Task: estimate the r2SCAN with semicore states result for a Ga atom (bonded to 4 O at 1.84 to 1.88 Å) in a-InGaZnO₄ (cooling rate 270 K/ps) (no defects, quench #1) (remark: such values missed their lab check; a learned potential made the glass).
Answer: ⁷¹Ga QCC (C_Q) 24.5 MHz